| crystal | symmetry | case | method | remark | formation enthalpy [eV] |
|---|---|---|---|---|---|
| ordered Ba0.5Sr0.5AgZn | P-3m1, no. 164 | V_Zn[0], 24-site supercell, all Δμ = 0 relative to the elemental phases | r2SCAN+SOC | - | 0.51 |
| MnPd12Sb3 | P4/mmm, no. 123 | V_Sb[0] (site 2 of 2), 32-site supercell, all Δμ = 0 relative to the elemental phases | DFT (r2SCAN) | doubtful: it includes the strain energy of another functional's geometry | 2.32 |
| ruthenium(III) iodide (RuI3) | P6_3/mcm, no. 193 | I_Ru[0], I-rich limit, 24-atom supercell | r2SCAN+rVV10 | doubtful: the reference from which the result counts may be unsound | 0.06 |
| ordered GaAs0.8Sb0.2 | I-4m2, no. 119 | V_As[0] (site 1 of 2), 30-site supercell, all Δμ = 0 relative to the elemental phases | DFT (PBEsol) | - | 3.13 |
| Ba2VS4 | P21/m | neutral S vacancy (site 1 of 3), 28-atom cell, from the pure elements | hybrid DFT (HSE06) | doubtful: it includes the strain energy of another functional's geometry | 2.62 |
| NbSn2S6 | - | neutral Nb vacancy in a sheet, 36-atom cell, from the pure elements | DFT (r2SCAN) | - | 7.39 |
| In3GaAl4Sb8 | Pm | neutral O interstitial, 32-atom cell, from the pure elements | MS0 | doubtful: it includes the strain energy of another functional's geometry | -2.29 |
| Ba2Au3Zn4Sn | C222 | neutral Zn-on-Au antisite (4-fold site), 30-atom cell, from the pure elements | optPBE-vdW | doubtful: it includes the strain energy of another functional's geometry | 0.51 |
| Cu2HfAs2 | P-3m1 | neutral Cu-on-Hf antisite, 30-atom cell, from the pure elements | DFT (PBEsol) | - | 3.31 |
| La3PdSn3Ge2 | P31m | neutral Sn vacancy, 27-atom cell, from the pure elements | DFT (PBEsol) | - | 1.16 |
| Au5Ag | Amm2, no. 38 | V_Au[0] (site 3 of 5), Ag-rich limit, 36-atom supercell | hybrid DFT (HSE06) | doubtful: it includes the strain energy of another functional's geometry | 0.73 |
| HfZrPtTe6 | P3m1, no. 156 | V_Te[0] (site 2 of 6), 36-site supercell, all Δμ = 0 relative to the elemental phases | r2SCAN+D3(BJ) | - | 3.59 |
| Sr2PtH4 | I4/mmm, no. 139 | V_Sr[0], 35-site supercell, all Δμ = 0 relative to the elemental phases | DFT (r2SCAN) | - | 5.85 |
| Mg3BN3 | P4/mmm | neutral Mg vacancy (5-fold site), 56-atom cell, from the pure elements | DFT (r2SCAN) | - | 3.29 |
| Ti3Ni4Si4 | C2/m, no. 12 | V_Ti[0] (13-fold site), 33-site supercell, all Δμ = 0 relative to the elemental phases | DFT (PBEsol) | - | 3.75 |
| Cr2Ta2C3 | P-1 | neutral Cr interstitial, 35-atom cell, from the pure elements | r2SCAN-L | doubtful: it includes the strain energy of another functional's geometry | 4.31 |
| Sc6Zn5Si | Cmmm, no. 65 | Sc_Zn[0] (site 2 of 3), 36-site supercell, all Δμ = 0 relative to the elemental phases | PET-OMat-S (machine-learned potential) | - | 1.61 |
| Sr2Zn2Sb2O | P6_3/mmc, no. 194 | Sr_Zn[0], 42-site supercell, all Δμ = 0 relative to the elemental phases | DFT (PBEsol) | - | 0.51 |
| ordered Sn0.25Ge0.5Si0.25Se2 | P-4, no. 81 | V_Si[0], 48-site supercell, all Δμ = 0 relative to the elemental phases | DFT (r2SCAN) | - | 3.93 |
| Mo5CuAl2 | P-4m2, no. 115 | Mo_Cu[0], 32-site supercell, all Δμ = 0 relative to the elemental phases | N12 | doubtful: it includes the strain energy of another functional's geometry | -1.86 |
| Hf5Al11 | P4mm, no. 99 | V_Al[0] (site 4 of 7), Hf-rich limit, 32-atom supercell | rev-vdW-DF2 | doubtful: it includes the strain energy of another functional's geometry | 1.13 |
| Cd7Se6Te | R3m, no. 160 | V_Se[0] (site 6 of 6), 42-site supercell, all Δμ = 0 relative to the elemental phases | DFT (r2SCAN) | - | 3.09 |
| BaMg6Ga4 | P-6m2 | neutral Ga vacancy (9-fold site), 33-atom cell, from the pure elements | r2SCAN+SOC | - | 1.66 |
| ordered PtSe1.8Te0.2 | P3m1, no. 156 | Se_Pt[0] (site 3 of 5), 60-site supercell, all Δμ = 0 relative to the elemental phases | rVV10 | - | 1.53 |